[r2SCAN+rVV10] CuBe2GaTe4 (I-42m): elongation of the Wulff shape = 1.02, flatness of the equilibrium crystal shape = 1, area fraction of the dominant facet family in the Wulff shape = 65 %, average surface energy γ_avg of the Wulff particle = 0.54 J/m^2, energy of formation for a particle 5 nanometres in size = -0.263 eV atom⁻¹, equilibrium crystal shape (ECS) sphericity Ψ = 0.91
[r²SCAN] Co1 Mg1 Ni1 (Amm2, no. 38): elongation of the Wulff shape = 1.05, flatness of the equilibrium crystal shape = 1.02, average surface energy γ_avg of the Wulff particle = 1.719 J/m^2, energy of formation for a particle 5 nanometres in size = 0.105 eV atom⁻¹, equilibrium crystal shape (ECS) sphericity Ψ = 0.96
[r2SCAN+rVV10] Ti3Mo2Si3 (Amm2): elongation of the Wulff shape = 1.03, flatness of the equilibrium crystal shape = 1.24, area fraction of the dominant facet family in the Wulff shape = 20 %, average surface energy γ_avg of the Wulff particle = 2.406 J/m^2, energy of formation for a particle 5 nanometres in size = -0.361 eV atom⁻¹, equilibrium crystal shape (ECS) sphericity Ψ = 0.96
[r²SCAN] cubic ScB12 (remark: with most of the surface rearranged): elongation of the Wulff shape = 1, flatness of the equilibrium crystal shape = 1, average surface energy γ_avg of the Wulff particle = 2.64 J/m^2, energy of formation for a particle 5 nanometres in size = -0.067 eV atom⁻¹, equilibrium crystal shape (ECS) sphericity Ψ = 0.97